DFT results

compound	symmetry	functional	ΔE_f [eV per atom]
BaMgO2	P3121	r2SCAN	-2.81
ZnH4C4O4	C2/c	r2SCAN+rVV10	-0.82